Crystal & Symmetry & Theory & Result \\
\hline
Y$_4$IrAl$_{12}$ & Im$\bar{3}$m, no. 229 & r²SCAN & principal component of the electric field gradient at the yttrium site 4.02 ×10²¹ V/m²; asymmetry parameter of the electric field gradient at Y 0.00; principal component of the electric field gradient at the iridium site 0.00 ×10²¹ V/m² \\
MnRh$_4$Zn$_2$Sn & P4/mmm, no. 123 & r²SCAN & principal component of the electric field gradient at the tin site 0.98 ×10²¹ V/m²; asymmetry parameter of the electric field gradient at Sn 0.66 \\
NiPd$_2$Ag & P4/mmm, no. 123 & r²SCAN & principal component of the electric field gradient at the nickel site 1.45 ×10²¹ V/m²; asymmetry parameter of the electric field gradient at Ni 0.00; magnitude of the Ni quadrupole coupling constant 5.67 MHz; highest nuclear quadrupole resonance frequency of nickel 2.84 MHz; principal component of the electric field gradient at the palladium site 0.31 ×10²¹ V/m²; asymmetry parameter of the electric field gradient at Pd 0.00 \\
cesium chromium trichloride (CsCrCl$_3$) & C2/c, no. 15 & r2SCAN+U+rVV10 & principal component of the electric field gradient at the cesium site 4.51 ×10²¹ V/m²; asymmetry parameter of the electric field gradient at Cs 0.01; magnitude of the Cs quadrupole coupling constant 0.374 MHz; highest nuclear quadrupole resonance frequency of cesium 0.080 MHz; principal component of the electric field gradient at the chromium site -6.88 ×10²¹ V/m²; asymmetry parameter of the electric field gradient at Cr 0.38 \\
CeTe$_4$Br$_6$ & C2/m, no. 12 & r2SCAN+rVV10 & principal component of the electric field gradient at the cerium site -3.80 ×10²¹ V/m²; asymmetry parameter of the electric field gradient at Ce 0.58 \\
LaPdCuGa & R3m, no. 160 & r²SCAN & principal component of the electric field gradient at the gallium site 7.28 ×10²¹ V/m²; asymmetry parameter of the electric field gradient at Ga 0.00; magnitude of the Ga quadrupole coupling constant 30.1 MHz; highest nuclear quadrupole resonance frequency of gallium 15.0 MHz \\
YIrB$_4$ & Pbam, no. 55 & r²SCAN & principal component of the electric field gradient at the yttrium site 1.31 ×10²¹ V/m²; asymmetry parameter of the electric field gradient at Y 0.52 \\
EuTiSbO6 & P312 & r²SCAN & principal component of the electric field gradient at the titanium site 1.64 ×10²¹ V/m²; asymmetry parameter of the electric field gradient at Ti 0.01; magnitude of the Ti quadrupole coupling constant 9.77 MHz; highest nuclear quadrupole resonance frequency of titanium 2.09 MHz; principal component of the electric field gradient at the antimony site 2.46 ×10²¹ V/m²; asymmetry parameter of the electric field gradient at Sb 0.00 \\
Ba$_2$GdCmO$_6$ & Fm$\bar{3}$m, no. 225 & r²SCAN & principal component of the electric field gradient at the barium site -1.19 ×10²¹ V/m²; asymmetry parameter of the electric field gradient at Ba 0.00; magnitude of the Ba quadrupole coupling constant 6.80 MHz; highest nuclear quadrupole resonance frequency of barium 3.40 MHz; principal component of the electric field gradient at the gadolinium site 5.90 ×10²¹ V/m²; asymmetry parameter of the electric field gradient at Gd 0.00 \\
Rb$_2$Sr(CO$_3$)$_2$ & R$\bar{3}$m, no. 166 & r²SCAN & principal component of the electric field gradient at the rubidium site 5.28 ×10²¹ V/m²; asymmetry parameter of the electric field gradient at Rb 0.00; magnitude of the Rb quadrupole coupling constant 17.0 MHz; highest nuclear quadrupole resonance frequency of rubidium 8.52 MHz; principal component of the electric field gradient at the strontium site -0.27 ×10²¹ V/m²; asymmetry parameter of the electric field gradient at Sr 0.00 \\
MoPt$_2$GeSi$_2$ & Pmc2$_1$, no. 26 & r²SCAN & principal component of the electric field gradient at the molybdenum site -2.92 ×10²¹ V/m²; asymmetry parameter of the electric field gradient at Mo 0.75; magnitude of the Mo quadrupole coupling constant 1.55 MHz; highest nuclear quadrupole resonance frequency of molybdenum 0.428 MHz; principal component of the electric field gradient at the germanium site 9.02 ×10²¹ V/m²; asymmetry parameter of the electric field gradient at Ge 0.62 \\
C$_7$H$_{12}$Cl$_3$CuNO & P$\bar{1}$, no. 2 & r2SCAN+rVV10 & principal component of the electric field gradient at the nitrogen site 1.93 ×10²¹ V/m²; asymmetry parameter of the electric field gradient at N 0.62; magnitude of the N quadrupole coupling constant 0.954 MHz; highest nuclear quadrupole resonance frequency of nitrogen 0.862 MHz; principal component of the electric field gradient at the copper site -12.7 ×10²¹ V/m²; asymmetry parameter of the electric field gradient at Cu 0.56 \\
Zr$_3$ZnN & Cmcm, no. 63 & r²SCAN & principal component of the electric field gradient at the zinc site 5.71 ×10²¹ V/m²; asymmetry parameter of the electric field gradient at Zn 0.59; magnitude of the Zn quadrupole coupling constant 16.9 MHz; highest nuclear quadrupole resonance frequency of zinc 4.77 MHz; principal component of the electric field gradient at the nitrogen site -0.26 ×10²¹ V/m²; asymmetry parameter of the electric field gradient at N 0.04 \\
BaAcGaS$_4$ & P2$_1$/m, no. 11 & r2SCAN+rVV10 & principal component of the electric field gradient at the barium site -4.53 ×10²¹ V/m²; asymmetry parameter of the electric field gradient at Ba 0.67; magnitude of the Ba quadrupole coupling constant 25.9 MHz; highest nuclear quadrupole resonance frequency of barium 13.9 MHz; principal component of the electric field gradient at the gallium site -1.56 ×10²¹ V/m²; asymmetry parameter of the electric field gradient at Ga 0.86 \\
SrAgZn$_{11}$ & C2/m, no. 12 & r²SCAN & principal component of the electric field gradient at the strontium site 2.06 ×10²¹ V/m²; asymmetry parameter of the electric field gradient at Sr 0.77; magnitude of the Sr quadrupole coupling constant 15.2 MHz; highest nuclear quadrupole resonance frequency of strontium 2.41 MHz; principal component of the electric field gradient at the silver site -1.36 ×10²¹ V/m²; asymmetry parameter of the electric field gradient at Ag 0.62 \\
GdSiBO5 & P31 & r²SCAN & principal component of the electric field gradient at the gadolinium site -21.4 ×10²¹ V/m²; asymmetry parameter of the electric field gradient at Gd 0.61; magnitude of the Gd quadrupole coupling constant 658 MHz; highest nuclear quadrupole resonance frequency of gadolinium 349 MHz; principal component of the electric field gradient at the silicon site -4.11 ×10²¹ V/m²; asymmetry parameter of the electric field gradient at Si 0.97 \\